DFT results

MS-PBEl gives tetragonal HfNb2Cu (P4/mmm, #123) a DOS within ~0.2 eV of EF of 0.881 states/eV per atom.
PBEsol gives tetragonal Rb2VBr5 (I4mm, #107) (-0.8% strain applied along the [001] axis) (remark: doubtful: the average over energy may be far from the value at the Fermi level itself, and can even change the other way) a DOS within ~0.2 eV of EF of 0.822 states/eV per atom.